First-principles data

Compound & Symmetry & Theory & Result & expt. \\
\hline
MnSnO4 & P2/c & r²SCAN+U & density 6.28 g/cm³; energy above competing phases 42 meV/atom & - \\
CsCr2OS2 & P4/mmm & r2SCAN & density 4.42 g/cm³; energy above competing phases 13 meV/atom; cohesive energy 4.21 eV/atom; states at Fermi level 0.47 per eV per atom & - \\
CeP5O14 & P1 & r2SCAN & density 3.14 g/cm³; energy above competing phases 7 meV/atom; cohesive energy 5.55 eV/atom & CeP5O14 (P21/c): density 3.5 g/cm³ \\
Ba3Ca2Sb3 & P63/mcm & PBE & density 4.68 g/cm³; energy above competing phases 45 meV/atom; cohesive energy 3.16 eV/atom; states at Fermi level 0.15 per eV per atom & - \\
Gd4CO4 & R-3m & PBE & density 8.49 g/cm³; cohesive energy 6.50 eV/atom & - \\
AgCu(SeO3)2 & P21/c & r2SCAN & density 5.59 g/cm³; energy above competing phases 30 meV/atom; cohesive energy 3.55 eV/atom & - \\
Li7Pr2C & P21/m & r²SCAN+rVV10 & density 2.51 g/cm³; energy above competing phases 15 meV/atom; states at Fermi level 0.51 per eV per atom & - \\
ordered Mg0.5Cd0.5Te & I-42d & r²SCAN+rVV10 & density 4.79 g/cm³; energy above competing phases 3 meV/atom; cohesive energy 2.81 eV/atom & - \\
olivine Fe2SiSe4 & - & r2SCAN & density 5.08 g/cm³; energy above competing phases 75 meV/atom; cohesive energy 3.83 eV/atom & - \\
CsTl2HgCl5 & I4/mcm & PBE & density 5.04 g/cm³; energy above competing phases 10 meV/atom; cohesive energy 2.49 eV/atom & - \\
ordered K1.5Li1.5P & R-3m & r²SCAN+rVV10 & density 1.59 g/cm³; energy above competing phases 36 meV/atom; cohesive energy 2.39 eV/atom & - \\
Sr2AuSb & Fm-3m & PBE & density 6.61 g/cm³; energy above competing phases -18 meV/atom; cohesive energy 3.18 eV/atom & - \\